Simulation summary

| compound | symmetry | case | functional | remark | result |
|---|---|---|---|---|---|
| Pt2Ni3Sn4 | No. 156 | (11-20) face, 6.2 Å film | HSE06 hybrid DFT | - | calculated band gap 0.00 eV |
| ordered Ta0.6Nb0.4N | No. 187 | - | r2SCAN+rVV10 | - | formation energy -1.41 eV per atom |
| TlAsTe2 | No. 160 | (11-20) face, 6.2 Å film | BEEF-vdW | - | electron affinity 4.24 eV |
| LaCu2GaGe | No. 129 | (100) face, 4.2 Å film | r2SCAN+SOC | doubtful: it includes the strain energy of another functional's geometry | surface energy 1.34 J/m² |
| Hf2Ni3Cu4 | No. 12 | Mn_Hf defect, 1 in 8 | MACE-MPA-0 (machine-learned potential) | - | substitution energy 1.55 eV |
| CaLa2Pt2PdSn3 | Amm2 | (110) surface, 7.9 Å film | vdW-DF2 | doubtful | density of states within about 0.2 eV of the Fermi level 0.575 states/eV per atom |
| Mg3RhPd2Ga3 | No. 189 | neutral Rh_Ga defect, 27-atom cell | DFT-LDA | - | density of states within about 0.4 eV of the Fermi level 0.439 states/eV per atom |
| KTaO3 | No. 221 | Ir_Ta defect, 1 in 7 | GGA-PBEsol | doubtful: two programs disagree under PBEsol | substitution energy 8.55 eV |
| gray As | No. 166 | atomically thin sheet, 2 layers | HSEsol | - | electron affinity 3.99 eV |
| In4S3Se3 | Pm | - | sX-LDA | - | calculated smallest direct gap 0.976 eV |
| HfSn3O8 | No. 71 | - | HSE06 hybrid DFT | - | calculated widest gap near the Fermi level 3.547 eV; calculated gap between filled and empty levels 3.547 eV |
| Ag3TaSe2Te2 | No. 35 | P_Te defect, 1 in 8 | HSE06 hybrid DFT | - | calculated widest gap near the Fermi level 1.866 eV; calculated gap between filled and empty levels 0.000 eV |
| HfNiAuAl | No. 164 | - | r2SCAN+rVV10 | - | density of states within about 0.2 eV of the Fermi level 0.431 states/eV per atom |
| ZrIrP | No. 62 | (100) face, 6.5 Å film | r2SCAN meta-GGA | - | surface energy 2.40 J/m² |
| La3Ru2Sn7 | No. 10 | neutral Sn_Ru defect, 24-atom cell, from the pure elements | optB88-vdW | doubtful: it includes the strain energy of another functional's geometry | formation energy 2.05 eV |
| KLi2SbSe4 | I-42m | (100) surface, 3.5 Å film | GW (G0W0 from r2SCAN) | - | calculated smallest direct gap 5.150 eV |